Simulation summary

We ran ωB97X-D3(BJ) on the gas-phase insertion AlH(CH3)2 + SiCl2 → AlH(SiCl2CH3)(CH3) and found that its ΔrS(298 K, 1 bar) is -157.4 J/(mol K) and its ΔZPE of reaction is 9.6 kJ/mol.
When the complex formed by B substituting for Si and a C monovacancy in 4H-silicon carbide (P63mc, No. 186) (4H polytype, charge 0, spin 1/2, on the hexagonal site of C and the quasi-cubic site of Si, about Cs symmetry, nucleus: Si with 4 C at 1.88 Å, 3.04 Å from the atom with the most spin, mean of 2 alike) is calculated with HSE06 (remark: the isotropic part lacks core polarization), the isotropic hyperfine constant a(²⁹Si) is -25.7 MHz and the anisotropic HF interaction constant b for ²⁹Si (defined by A∥ = a + 2b) is -2.17 MHz.
When the H3PO4-induced splitting of the Si–N bond in a water-solvated silicon nitride cluster (Si(NHSiH3)F2-NHSiH3) (extra explicit waters: 3, etchant: 1 M, mechanism: associative) is calculated with LC-ωPBE-D3(BJ)/SMD//B3LYP-D4 (remark: this method missed its lab check), the complexation free energy at 25 °C (reactant complex minus separated reactants) is 30.7 kJ/mol, the first transition-state free energy referenced to the reactants at infinite separation (silicon–oxygen bond formation, 25 °C) is 35.5 kJ/mol, the free-energy difference at 25 °C (first intermediate, an adduct, minus separated reactants) is 29.4 kJ/mol, the free energy at 25 °C of the second activated complex (2 hydrogen transfers) relative to the sum of the individual reactant free energies is 27.3 kJ/mol, the ΔG(IM2) relative to isolated reactants (adduct, T = 25 °C) is -4.3 kJ/mol and the free energy at 25 °C of the third activated complex (cleavage of the Si-N bond) with the separated reactants taken as zero is 15.2 kJ/mol.
We ran HSE06 on Al substituting for As in monoclinic arsenic triselenide (P21/c, No. 14) (3-fold Se-coordinated 4e site, d_avg = 2.42 Å, each μ fixed at its elemental-phase value) (remark: a lower state may be missing; not checked against measurements) and found that its formation energy at the VBM for charge state -2 is 2.27 eV.
When gaseous InF2I (name: difluoroiodoindium) is calculated with ωB97M-V//ωB97X-D3(BJ), the I 5p contribution to the hole orbital after ionisation without geometry relaxation is 95 % and the root-mean-square radius of the orbital emptied on vertical ionisation is 1.5 Å.
We ran rev-vdW-DF2 on the reaction Mo(HCl)(NH)Cl3* → Mo(NH)Cl3* + HCl* on Mo/N-terminated β-Mo2N(001) (remark: this method puts whole depositions too far uphill; the program warned about an electronic state) and found that its reaction energy relative to isolated adsorbed species, without coadsorbate interactions is -0.04 eV.
We ran rev-vdW-DF2 on the reaction Ru(PhEt)* → Ru(cyclo[C(CHCH3)CHCHCHCHCH])* + H* on Ru(0001) (PhEt: ethylbenzene) (remark: this method missed its lab check) and found that its Ea from the adsorbed reactant is 0.78 eV.
When zb-Ga0.75Sc0.25N:Al with Al on 8.33% of cation sites (zero stress, one Ga32Sc12Al4N48 special quasirandom structure (SQS)) is calculated with HSE06 on r2SCAN+rVV10 geometries (remark: not checked against measurements), the highest occupied level relative to that of the wurtzite phase, aligned at the anions is -0.16 eV and the conduction band minimum relative to that of the wurtzite phase, anion-aligned is -0.20 eV.
When the 180° domain wall on (11-20) in wurtzite BeO (the armchair inversion boundary, at +2% biaxial strain across the polar axis) is calculated with PBEsol (remark: not checked against measurements), the domain wall formation energy per unit area is 231.1 mJ/m², the Peierls energy barrier for one-step translation of the whole domain wall is 251.8 mJ/m² and the polarization difference across the domain wall is 235.9 μC/cm².
When an In atom (bonded to 5 O at 2.03 to 2.20 Å) in InGaZnO4 in a low-density amorphous state at 4.75 g/cm³ (pristine structure from quench run 2) is calculated with HSE06 on r2SCAN geometries (remark: such values missed their lab check, which had only other elements; a learned potential made the glass), the nuclear quadrupole interaction constant C_Q(¹¹⁵In) is -290 MHz.
We ran r2SCAN on Co impurity in nickel monoaluminide (Pm-3m, No. 221) (rich conditions defined by equilibrium with the elemental solids or by vacancy formation energies falling to zero, other intermetallic or compound phases disregarded) (remark: this method missed its lab check; this route is in doubt) and found that its activation energy for Ni-vacancy-mediated diffusion at equilibrium under Ni-rich conditions, referenced to the most stable site is 4.33 eV, its Q (V_Al mechanism, equilibrium, Ni-rich, from the most stable site) is 3.15 eV, its Q (V_Ni mechanism, equilibrium, Al-rich, from the most stable site) is 3.16 eV and its activation energy for Al-vacancy-mediated diffusion at equilibrium under Al-rich conditions, referenced to the most stable site is 6.21 eV.
We ran r2SCAN+rVV10 on a neutral As atom on N's site in H-terminated GaN(0001)-(2×2) with N adatoms (surface supercell of 1.05 nm²) and found that its mean length of the As atom's bonds to the host (in an adatom's place) is 2.52 Å, its average arsenic–host bond length (arsenic in the second atomic layer) is 2.40 Å, its mean length of the As atom's bonds to the host (in the fourth atomic layer) is 2.27 Å and its average As–host bond length for As in the sixth atomic layer is 2.25 Å.